| compound | symmetry | method | remark | ΔEf [eV/atom] | expt. |
|---|---|---|---|---|---|
| tetragonal Ti2PtAg | No. 123 | GGA-PBEsol | - | -0.4 | - |
| K2YSbTe4 | P2/m | GGA-PBEsol | - | -1.0 | - |
| tetragonal BaPtPb3 | No. 107 | optB88-vdW | - | -0.4 | - |
| Zr2In | P63/mmc | LDA | - | -0.3 | - |
| monoclinic ordered SnS0.6Te0.4 | No. 12 | SevenNet-l3i5 (machine-learned potential) | - | -0.3 | - |
| tetragonal KBiTi2O6 | No. 99 | r²SCAN | - | -2.7 | - |
| tetragonal TaSi2 (tantalum disilicide) | No. 129 | PET-OMAD-S (machine-learned potential) | - | -0.5 | TaSi2 (P6222): formation enthalpy -28.466 kcal/mol (298 K) |
| orthorhombic Hf6Nb2WIn3 | No. 65 | AM05 | doubtful: it includes the strain energy of another functional's geometry | -0.2 | - |